Computed values

- TaRuFeZn in F-43m: HISS DOS near EF (about ±0.2 eV) 0.566 states/eV per atom, spin polarisation of the electronic states near the Fermi level -53.90 %, maximum spin magnetic moment on a single atom 2.467 μ_B
- ZrNi2Cu in I4/mmm: PBEsol C13 140.9 GPa, C33 249.5 GPa, C44 86.07 GPa, direction-averaged Drude plasma frequency 4.383 eV, ħω_p,ab 4.464 eV, ωp ∥ c 4.214 eV
- Ta4V2C3 in P3m1: PBEsol average volume per atom 13 Å³ per atom
- Ga2AlBAs4 in P3m1: PBEsol C44 37.94 GPa, Poisson's ratio (Voigt–Reuss–Hill average) 0.256, empirical-model Hv 6.899 GPa, aggregate compressional wave velocity VP 5.355 km s⁻¹, polycrystalline shear wave velocity 3.067 km s⁻¹, Debye temperature from elastic wave velocities 371.4 K
- NiCo4 in I4/m: PBEsol+SOC theoretical band gap Eg 0.0 eV
- ZnRuGa in Pmmm: PBEsol DOS near EF (about ±0.2 eV) 0.490 states/eV per atom, mean Fermi velocity ⟨vF⟩ 5.890 10⁵ m/s, Hill-averaged shear modulus GH 62.85 GPa, Young's modulus E in the Hill approximation 163.6 GPa, direction-averaged Drude plasma frequency 5.952 eV, orientation-averaged ρλ product 10.42 10⁻¹⁶ Ω m²
- Ag2SiSn in P4/mmm: PBEsol DOS near EF (about ±0.2 eV) 0.353 states/eV per atom, direction-averaged Drude plasma frequency 8.393 eV, ħω_p,ab 8.716 eV, ωp ∥ c 7.706 eV, orientation-averaged ρλ product 8.868 10⁻¹⁶ Ω m², (ρλ)_ab 8.184 10⁻¹⁶ Ω m²
- Li3PTeSe3 in Cm, biaxial ε∥ = +1.5%, (100) plane: BLYP energy relative to the unstrained structure 1.539 meV atom⁻¹, direction-averaged in-plane stress σip (positive for tension) 0.659 GPa
- SrAg2SiS4 in I222, keeping the BaAg2SiS4 lattice: PBEsol (remark: doubtful) static k value 17
- Sr2Sc2O5 in C2/m, pressure: 10 GPa: PBEsol (remark: without LO-TO splitting) highest Γ-point phonon frequency 616 cm⁻¹
- Zn3IrSn8 in Pm-3m: MACE-MPA-0 (machine-learned potential) K0 54 GPa
- Mg2SbH in P4/nmm: r2SCAN enthalpy of formation -0.2 eV atom⁻¹
- 4H-silicon carbide, (10-10)-plane biaxial strain: +1%, cell clamped out of plane: Tersoff (force field) energy relative to the unstrained structure 3.678 meV atom⁻¹, direction-averaged in-plane stress σip (positive for tension) 5.718 GPa
- Li3SH in Pm-3m: r2SCAN average volume per atom 11 Å³ per atom
- AlB2-type magnesium diboride in P6/mmm: PBEsol enthalpy of formation -0.1 eV atom⁻¹; vs experiment: formation enthalpy = -13.3 kcal/mol (298 K)
- RbYLuF7 in Amm2, keeping the CsYLuF7 lattice: PBEsol (remark: without LO-TO splitting) highest Γ-point phonon frequency 486 cm⁻¹